Computed values

crystal & symmetry & system & measured & method & remark & result \\
\hline
BaLaPd$_{2}$Sb$_{2}$ & P-3m1 & (11-20)-oriented surface, 6.8 Å thick layer & - & WC & - & density of states within about 0.2 eV of the Fermi level 0.883 states/eV per atom \\
V$_{3}$W$_{3}$Cr$_{2}$ & Immm & (010)-oriented surface, 8.5 Å thick layer & - & GAM & doubtful & density of states within about 0.2 eV of the Fermi level 0.865 states/eV per atom \\
Ti$_{2}$CSb & R-3m & (11-20)-oriented surface, 4.8 Å thick layer & - & HSE & - & work function 4.11 eV \\
HoSF & P4/nmm & (100)-oriented surface, 5.6 Å thick layer & - & HSE & - & net magnetic moment 1.33 μB per atom \\
NdOs4P12 & Im-3 & - & a = 8.064 Å (filled skutterudite) & GGA-PBEsol & - & lattice constant a 8.048 Å \\
SnGe$_{2}$ & Cm & - & - & rMS-RPBEl & - & density of states within about 0.4 eV of the Fermi level 0.105 states/eV per atom \\
VRh$_{3}$Ga$_{2}$ & P4/mmm & (110)-oriented surface, 6.0 Å thick layer & - & HSE & doubtful: it includes the strain energy of another functional's geometry & surface energy 1.90 J/m² \\
TiSn$_{3}$S$_{4}$Te$_{4}$ & C2/m & point defect $\mathrm{Cl_{S}}$, substituted fraction x = 1/12 & - & r²SCAN & - & density of states within about 0.4 eV of the Fermi level 0.361 states/eV per atom \\
Cd$_{3}$Zn$_{4}$O$_{7}$ & Cm & - & - & HSE & - & calculated widest gap near the Fermi level 1.608 eV; calculated gap between filled and empty levels 1.608 eV \\
HfAsO$_{4}$F & C2/m & point defect $\mathrm{As_{i}}^{×}$, periodic cell with 28 atoms & - & HSE & - & largest shift of a host atom 1.542 Å \\
SrY$_{2}$Al$_{9}$ & R-3m & point defect $\mathrm{Y_{i}}^{×}$, 48-atom cell, μ$_{i}$ = μ$_{i}$(pure element) & - & MS-PBEl & doubtful: it includes the strain energy of another functional's geometry & formation energy 3.24 eV \\
Hf$_{4}$ZrS$_{10}$ & P-3m1 & point defect $\mathrm{Nb_{Hf}}$ (site 1 of 2), substituted fraction x = 1/12 & - & HSE06+D3(BJ) & doubtful & calculated widest gap near the Fermi level 0.607 eV \\
plutonium(III) oxysulfide & P-3m1 & point defect $\mathrm{Vac_{Pu}}^{×}$, periodic cell with 30 atoms & - & GGA-PBEsol & - & mean outward shift of the defect site's first shell of neighbours 0.227 Å; largest shift of a host atom 0.269 Å \\
In3Se2S2 & C2/m & (001) surface, 13.3 Å film & - & MS-B86bl & - & density of states within about 0.2 eV of the Fermi level 0.203 states/eV per atom \\
potassium trichloride & P-1 & (001)-oriented surface, 22.8 Å thick layer & - & DFT-LDA & doubtful: it includes the strain energy of another functional's geometry & surface energy 0.11 J/m² \\
Ag$_{5}$CuAl$_{4}$ & Pm & - & - & r²SCAN & - & density of states within about 0.4 eV of the Fermi level 0.251 states/eV per atom \\